{"formula": "La5 Li1 S8", "sg": "I-4", "xc": "DFT-PBEsol", "frequency of the lowest Γ-point optical mode (negative values denote imaginary frequencies) [cm^-1]": -37.64, "mean high-frequency relative permittivity": 8.192, "n_avg (long-wavelength limit, mean over directions)": 2.862, "signed birefringence (n_ε − n_ω)": 0.017}
{"formula": "ordered Sc0.625Ga0.375N", "sg": "Immm", "xc": "PET-OMAD-S (machine-learned potential)", "frequency of the lowest Γ-point optical mode (negative values denote imaginary frequencies) [cm^-1]": 94.79}
{"formula": "Cr1 Hf2 V3", "sg": "R-3m", "xc": "DFT-r2SCAN", "frequency of the lowest Γ-point optical mode (negative values denote imaginary frequencies) [cm^-1]": 138.8}
{"formula": "ZrS2", "sg": "R-3m", "experiment": "ZrS2 (P-3m1): thermal conductivity 2.22 W/(m K)", "xc": "rVV10", "frequency of the lowest Γ-point optical mode (negative values denote imaginary frequencies) [cm^-1]": 139.6, "average lattice thermal conductivity at room temperature [W/(m K)]": 8.415, "in-plane (⊥ c) lattice thermal conductivity at room temperature [W/(m K)]": 11.42, "lattice thermal conductivity (κ_xx + κ_yy + κ_zz)/3 at room temperature with one isotope per element [W/(m K)]": 8.517}
{"formula": "Au1 Cs1 Se2 Zn1", "sg": "Cmme", "xc": "DFT-r2SCAN", "frequency of the lowest Γ-point optical mode (negative values denote imaginary frequencies) [cm^-1]": 40.85, "mean high-frequency relative permittivity": 5.322, "n_avg (long-wavelength limit, mean over directions)": 2.307}
{"formula": "Ba1 Bi1 F1 Sr1", "sg": "P4/nmm", "case": "cell parameters taken from BaCaBiF", "xc": "PET-MAD-S 1.6 (machine-learned potential)", "frequency of the lowest Γ-point optical mode (negative values denote imaginary frequencies) [cm^-1]": 48.03}
{"formula": "Cu2 Mg1 Se2", "sg": "P-3m1", "xc": "HISS+SOC", "frequency of the lowest Γ-point optical mode (negative values denote imaginary frequencies) [cm^-1]": 89.50}
{"formula": "L12 Ni3Ge", "xc": "DFT-r2SCAN", "frequency of the lowest Γ-point optical mode (negative values denote imaginary frequencies) [cm^-1]": 170.2}
{"formula": "Pb2 Y1", "sg": "Cmcm", "xc": "PET-MAD-S 1.6 (machine-learned potential)", "frequency of the lowest Γ-point optical mode (negative values denote imaginary frequencies) [cm^-1]": 29.55}
{"formula": "Cu1 S7 Y3 Zr1", "sg": "P6_3mc", "xc": "PET-MAD-S 1.6 (machine-learned potential)", "frequency of the lowest Γ-point optical mode (negative values denote imaginary frequencies) [cm^-1]": 21.24}
{"formula": "Au1 Sb1 Sr2", "sg": "Amm2", "xc": "PET-OMat-S (machine-learned potential)", "frequency of the lowest Γ-point optical mode (negative values denote imaginary frequencies) [cm^-1]": 49.96}
{"formula": "Ga1 Si1 Ti1", "sg": "Cmcm", "case": "ε_biax = +1.2% in the (001) plane", "xc": "DFT-r2SCAN", "frequency of the lowest Γ-point optical mode (negative values denote imaginary frequencies) [cm^-1]": 104.0}
{"formula": "Pd2 W1", "sg": "Immm", "case": "ε_biax = +2% in the (001) plane", "xc": "PET-MAD-S 1.6 (machine-learned potential)", "frequency of the lowest Γ-point optical mode (negative values denote imaginary frequencies) [cm^-1]": 103.7}
{"formula": "B2PSb", "sg": "R3m", "xc": "DFT-PBEsol", "frequency of the lowest Γ-point optical mode (negative values denote imaginary frequencies) [cm^-1]": 145.9, "average lattice thermal conductivity at room temperature [W/(m K)]": 157.1, "in-plane (⊥ c) lattice thermal conductivity at room temperature [W/(m K)]": 172.3, "lattice thermal conductivity in the c direction at room temperature [W/(m K)]": 126.8, "lattice thermal conductivity (κ_xx + κ_yy + κ_zz)/3 at room temperature with one isotope per element [W/(m K)]": 195.2}
{"formula": "Al1 Ir2 Y1 Zr1", "sg": "I-4m2", "case": "[001] axis strained uniaxially by +2.4%", "xc": "DFT-r2SCAN", "frequency of the lowest Γ-point optical mode (negative values denote imaginary frequencies) [cm^-1]": 86.27}
{"formula": "Sc3AgGa2", "sg": "P4/mmm", "xc": "DFT-PBEsol", "frequency of the lowest Γ-point optical mode (negative values denote imaginary frequencies) [cm^-1]": 86.25}